Formula & Theory & Remark & Formation energy [eV atom⁻¹] & experimental value \\
\hline
rhombohedral aluminum carbide & rev-vdW-DF2 & not checked against measurements & -0.2 & formation enthalpy = -208.8 kJ/mol (298.15 K) \\